Ti3MgSr4O10 (space group #119) by DFT (PBEsol) => density of states within about 0.4 eV of the Fermi level 0.289 states/eV per atom, energy relative to the Cm structure 77.87 meV/atom
Mo2C (space group Pbcn), +1% biaxial strain in the (001) plane by DFT-LDA => longest distance from C to its first shell of neighbours 2.110 Å, strain normal to the (001) plane -0.800 %
ferroelectric lithium niobate, -3% uniaxial strain along [1-100] by r2SCAN+D3(BJ) => mean electronic relative permittivity 4.907, long-wavelength refractive index (mean over directions) 2.215; vs experiment: unstrained LiNbO3 (R3c): electronic permittivity = 4.5 (single crystal, at 1060 nm, square of refractive index at 1.06 um), refractive index = 2.286 (single crystal, n0)
Ag2K2SeTe (space group #99) by DFT (PBE) (remark: without LO-TO splitting) => highest zone-center phonon frequency 130 cm-1